Calculated properties

## CuTi2 (space group #139), Au at the Cu position, 20% Au
DFT (r2SCAN) results
density of states within about 0.4 eV of the Fermi energy: 0.657 states/eV per atom